With r2SCAN, we obtain for an indium-on-nickel substitution (In(Ni)) in L10 NiFe (1 in 16) a lattice constant a of 2.520 Å, a lattice constant c of 3.605 Å, a mean distance from the doped site to its 12 nearest neighbours of 2.624 Å and a change in volume per atom of 2.561 %. With HSE06, we obtain for a gallium-on-zinc substitution (Ga(Zn)) in Ba3Mg2Zn in P4/mmm (1 in 4) a density of states within about 0.4 eV of the Fermi level of 0.758 states/eV per atom. Calculations on V3Se in Pm-3n with HSE06 yield a computed band gap of 0.00 eV. Calculations on the (110) surface of TiCo2Si in Fm-3m (8.0 Å film) with LDA yield a density of states within about 0.2 eV of the Fermi level of 0.880 states/eV per atom and a largest spin moment on one atom of 0.000 μB. Calculations on a 2D form of Ga6Te5Se in Cm (1 layer) with r2SCAN+D3(BJ) yield a cleavage energy of 0.26 J/m². Calculations on the neutral lithium interstitial (Li(i)) in NaAgCl6 in P-1 (32-atom cell) with rVV10 yield a net spin moment of the cell of 1 μB and a largest spin moment on one atom of 0.221 μB. With PET-OMAD-S (machine-learned potential), we obtain for Cd5HgTe6 in P31m a transverse speed of sound in a polycrystal of 1.432 km/s and an elastic Debye temperature of 147.7 K. Calculations on a sulfur-on-chlorine substitution (S(Cl)) in Ba3SiCl2 in Immm (1 in 10) with r2SCAN yield a lattice constant a of 4.779 Å, a lattice constant b of 6.533 Å, a lattice constant c of 13.93 Å, a mean distance from the doped site to its 6 nearest neighbours of 3.229 Å and a change in volume per atom of -0.710 %. Calculations on an indium-on-cadmium substitution (In(Cd)) in CdZn4Te5 in Cm (1 in 5) with HSE06 yield a computed gap between filled and empty levels of 0.000 eV. With SevenNet-l3i5 (machine-learned potential), we obtain for LiMn3Pt4Sn4 in P-43m a bulk modulus of 91 GPa. With r2SCAN, we obtain for an indium-on-gallium substitution (In(Ga)) (site 5 of 7) in Ga7P3As3Sb in R3m (1 in 21) a lattice constant a of 4.003 Å, a lattice constant c of 68.72 Å, a mean distance from the doped site to its 4 nearest neighbours of 2.570 Å and a change in volume per atom of 1.111 %. Calculations on a scandium-on-yttrium substitution (Sc(Y)) in YPdZn in P31m (1 in 9) with r2SCAN+SOC yield a density of states within about 0.4 eV of the Fermi level of 0.630 states/eV per atom. Calculations on a neutral C interstitial in Ba2LaTi2O7 in I4/mmm (24-atom cell) with HSE06 yield a density of states within about 0.4 eV of the Fermi level of 0.069 states/eV per atom. Calculations on a niobium-on-scandium substitution (Nb(Sc)) in Sc3Ir2CoSn3 in P-62m (1 in 9) with r2SCAN+rVV10 (remark: doubtful) yield a density of states within about 0.4 eV of the Fermi level of 0.346 states/eV per atom, a net spin moment of the cell of 1.129 μB and a largest spin moment on one atom of 0.713 μB. With PET-MAD-S 1.6 (machine-learned potential), we obtain for a neutral tin-site vacancy (V(Sn)) in AgSnBi in R-3m (24-atom cell, from the pure elements) a defect formation energy of 1.51 eV. With MACE-MPA-0+D3(BJ) (machine-learned potential), we obtain for Y2TaNbN4O2 in C2 a shear modulus (Hill average) of 84.17 GPa, a Young's modulus (Hill average) of 220.3 GPa, a highest zone-centre vibration of the computed cell of 891.5 cm⁻¹, an energy of mixing from YTaN2O and YNbN2O in the Ima2 structure of 1.793 meV/atom, a Poisson's ratio (Hill average) of 0.309 and a longitudinal speed of sound in a polycrystal of 6.533 km/s. With PBE0, we obtain for a neutral cesium-on-potassium antisite (Cs(K)) in Cs2K2HgAs2 in R-3m (28-atom cell) a computed widest gap near the Fermi level of 1.927 eV and a computed gap between filled and empty levels of 1.927 eV. Calculations on a (11-20) surface slab of BaAlSnH (about 11 Å thick (on the ordered crystal's own axes)) with mTASK yield an electron affinity of 2.56 eV. Calculations on the (001) surface of CoPd2 in Immm (8.1 Å film) with BEEF-vdW yield a density of states within about 0.2 eV of the Fermi level of 1.216 states/eV per atom, a spin polarisation near the Fermi level of -78.06 % and a largest spin moment on one atom of 2.113 μB. With HSE06, we obtain for Zr4NiSn in P4/mcc a density of states within about 0.4 eV of the Fermi level of 0.811 states/eV per atom. With r2SCAN+SOC, we obtain for an antimony-on-tin substitution (Sb(Sn)) in SnGe3Se3Te in R3m (1 in 4) (remark: doubtful: it includes the strain energy of another functional's geometry) a substitution energy of 1.23 eV. With PBEsol, we obtain for the (110) surface of RuPtNi2Al2 in P4mm (7.9 Å film) a work function of 4.93 eV. Calculations on a (010) film of PtPd4Bi (about 8 Å thick (on the ordered crystal's own axes)) with PBEsol yield a lattice constant a of 4.860 Å, a lattice constant b of 4.897 Å, a mean distance to the nearest neighbour of 2.747 Å and a height between the outermost atoms of 6.867 Å. Calculations on Cs2U2O6BrCl in Pm with PBEsol yield a mean electronic relative permittivity of 3.753 and a long-wavelength refractive index (mean over directions) of 1.937.